Calculated properties

At the AM05 level, C2Si3 in Cm (remark: doubtful: it includes the strain energy of another functional's geometry) shows a ΔH_f of 0.44 eV/atom.

According to GGA-PBE, a (010) slab of CaLaCu4Ge4 in C2/m (6.3 Å film) has an E_surf of 1.15 J/m^2.

At the GGA-PBE level, the point defect V(Ba)^{0} in rhombohedral barium metatitanate in R3m (35-atom cell) (remark: doubtful: the moment doesn't fit the electron count, so bands are partly filled on this k-mesh) shows a net magnetic moment of the simulation cell (spin only) of 1.87 μB and a largest local spin magnetic moment μ_spin of 0.131 μB.

According to GGA-PBE, a (100) slab of TiVO4 in Cmmm (13.0 Å film) has a total magnetic moment per atom of 0.17 Bohr magnetons per atom.

At the r²SCAN+rVV10 level, the point defect Pb(Bi) (site 1 of 2) in Bi3Se4 in R-3m (1 in 12) (remark: doubtful) shows an electronic density of states near the Fermi level (within about 0.4 eV) of 0.294 states/eV per atom.

According to GGA-PBE, a (11-20) slab of NiAs-type chromium(II) telluride (6.0 Å film) (remark: doubtful: it includes the strain energy of another functional's geometry) has an E_surf of 0.51 J/m^2.

At the GGA-PBE level, In2Al3As4Sb in Cm shows a v_L (polycrystal) of 4.665 km s⁻¹, a polycrystalline transverse sound velocity of 2.661 km s⁻¹ and a Debye temperature Θ_D from the average sound velocity of 292.6 K.

As measured, MnO (R-3m) has an ordered moment of 4.7 μB (NaCl type, rhombohedrally distorted, for Mn). At the r²SCAN level, MnO in R-3m shows a largest local spin magnetic moment μ_spin of 4.445 μB.

According to GGA-PBE, a (100) slab of HfNi2Si2 in I4/mmm (7.4 Å film) has an electronic density of states near the Fermi level (within about 0.2 eV) of 0.812 states/eV per atom.

At the GGA-PBE level, the point defect Pb(In) (next to 3 As and 1 Sb) in In3AsSb2 in P3m1 (8.33% Pb) shows an electronic density of states near the Fermi level (within about 0.4 eV) of 0.120 states/eV per atom.

At the GGA-PBEsol level, the point defect Cd(Ga)^{0} in cadmium gallium oxide spinel (28-atom cell, from the pure elements) (remark: doubtful) shows a ΔE_f of 3.83 eV.

According to r²SCAN, Ni3AgCu2Sn2 in Cmmm has an electronic density of states near the Fermi level (within about 0.4 eV) of 0.469 states/eV per atom.

At the r²SCAN+D3(BJ) level, the (001) surface of Mg2Ag in I4/mmm (5.0 Å film) (remark: doubtful: the k-mesh, or the interpolation on it, may be too coarse) shows an E_vac − E_F of 3.47 eV.

At the RPBE level, the point defect In(Sn) in a sheet of TiSn2Se6 (1 in 6) shows an E_vac − E_F of 5.78 eV.

According to MACE-MPA-0 (machine-learned potential), Co4Cu3 in P3m1 has a Hill-averaged shear modulus G_H of 66.05 GPa, a VRH Young's modulus of 174.5 GPa, a c11 of 273.0 GPa, a c12 of 144.8 GPa, a c13 of 83.92 GPa and a c33 of 296.3 GPa.

At the rev-vdW-DF2 level, a neutral W vacancy (next to 3 S and 3 Se) in W2SSeTe2 in P3m1 (24-atom cell) (remark: doubtful: the moment doesn't fit the electron count, so bands are partly filled on this k-mesh) shows a net magnetic moment of the simulation cell (spin only) of 0.526 μB and a largest local spin magnetic moment μ_spin of 0.051 μB.

At the HSE03 level, a (001) slab of α-cristobalite-like carbon dioxide (9.9 Å film) shows an electron affinity of 3.04 eV.

According to GGA-PBE, ZrMoN2 in P-6m2 has an electronic density of states near the Fermi level (within about 0.4 eV) of 0.427 states/eV per atom.

According to GGA-PBE, cubic perovskite yttrium monoaluminate in Pm-3m has a computed E_g of 2.85 eV.

According to WC, W3TiSi2C6 in P31m (remark: doubtful: it includes the strain energy of another functional's geometry) has a ΔH_f of 0.29 eV/atom.

According to GGA-PBE, a (001) slab of eta-AuSn4 in Ccce (9.8 Å film) has an average nearest-neighbor distance of 2.826 Å, a slab thickness d between the centres of the outermost atoms of 8.858 Å and a shortest interatomic distance of 2.767 Å.

According to GGA-PBEsol, a vanadium-on-molybdenum substitution in MoCoSi in F-43m (1 in 8) has a substitution energy E_sub of -1.11 eV.

According to r²SCANh, the point defect I(S) in CdBe3SSe3 in R3m (1 in 4) has a computed width of the largest electronic gap close to E_F of 3.307 eV and a computed energy of the lowest unoccupied state relative to the highest occupied state of 0.000 eV.

At the SevenNet-l3i5+D3(BJ) (machine-learned potential) level, a two-dimensional (2D) nanosheet of LiBiCl4 in C2/m (2 layers) shows a cleavage energy of 0.17 J/m^2.